Li₂SiS₃ [No. 36]; diffusion Monte Carlo on cohesion (with LDA's fixed nodes); atomisation energy per atom calculated with diffusion QMC 4.03 eV per atom
C14 HfAl₂ [No. 194]; r2SCAN meta-GGA; atomic volume 17.0 A^3/atom
Cs2AgMnCl6 [I4/mmm]; HSE06 hybrid DFT (remark: the magnetic order is undecided); largest site-resolved magnetic moment 4.26 μB; net magnetization 0.00 T
B1 calcium oxide; an optimally tuned hybrid (PBE-based); excess of the minimum direct energy gap over Eg as predicted by the optimally tuned hybrid 0.44 eV; tuned amount of Fock exchange in the short range 28.0 %; Wannier function spread (tuning orbital) 1.14 Å²
Y₂Al₃Si [No. 191], treated as non-magnetic; r2SCAN meta-GGA; calculated band gap Eg 0.00 eV
HfTi₃N [No. 31]; the RPA on formation and cohesion (on r2SCAN's orbitals); E_coh (RPA) 5.74 eV per atom
KSrP [No. 62]; r2SCAN meta-GGA; density ρ 2.73 g/cm³; E_compound − E_competing phases -57 meV per atom; cohesive energy of the solid 2.93 eV per atom
RuAs [Pnma]; r2SCAN meta-GGA; atomic volume 15.2 A^3/atom
FeTiO3 [P-1]; r2SCAN+U; calculated minimum direct energy gap 2.06 eV
Ni₂RhP(130) slab [No. 63], treated as non-magnetic; r2SCAN meta-GGA; work function φ 4.99 eV
Mg₄ZnSe₅(112̄3) slab [No. 160]; r2SCAN+rVV10; surface energy 0.73 J m⁻²
DyPdIn [P-62m]; r2SCAN meta-GGA; atomic volume 21.6 A^3/atom
HfTi₂C(130) slab [No. 65]; r2SCAN meta-GGA; work function φ 4.24 eV
YCo4B4 [P42/nmc]; r2SCAN meta-GGA; E_f -0.42 eV per atom
Ti₃NbC₄ [No. 65]; PBEsol+DMFT at 600 K with a fixed double counting, paramagnetic; paramagnetic DMFT band gap 0.0 eV; DMFT mass renormalization 1.07; DMFT electronic specific heat coefficient per formula unit 4.8 mJ/(mol K²); highest DMFT-calculated instantaneous local moment along the quantization axis 1.64 μB; largest long-time local moment (z component, paramagnetic DMFT) 0.06 μB
Ti₃Ta₂C₄ [No. 164]; r2SCAN meta-GGA; density ρ 8.98 g/cm³; E_compound − E_competing phases 10 meV per atom; cohesive energy of the solid 7.62 eV per atom; N(EF) 0.20 per eV per atom
Y₂SiSe [No. 63]; r2SCAN+rVV10; density ρ 5.22 g/cm³; E_compound − E_competing phases 54 meV per atom; cohesive energy of the solid 5.56 eV per atom; N(EF) 0.39 per eV per atom
ZrTi2Bi [Cmcm]; r2SCAN meta-GGA; shear elastic modulus 36 GPa; Young's modulus of elasticity 96 GPa
SiICl₂ [No. 2]; rev-vdW-DF2; E_f -0.93 eV per atom
CrNiP [Pnma]; r2SCAN meta-GGA; E_f -0.61 eV per atom
Mg₂Sc₃CrS₈ [No. 166]; r2SCAN meta-GGA; largest site-resolved magnetic moment 2.80 μB; net magnetization 0.00 T; ferromagnetic stabilization energy relative to the lowest competing magnetic order -5 meV per magnetic atom
LiTlS [P4/nmm]; r2SCAN meta-GGA; atomic volume 22.2 A^3/atom
HfMo2 [Fd-3m]; r2SCAN meta-GGA; density ρ 11.43 g/cm³; E_compound − E_competing phases -117 meV per atom; cohesive energy of the solid 6.04 eV per atom; N(EF) 0.47 per eV per atom; vs observed: HfMo2 (phase not stated): density = 11.5 g/cm³ (approximate)
Cs2KAsF6 [Fm-3m]; HSE06 hybrid DFT; calculated band gap Eg 6.01 eV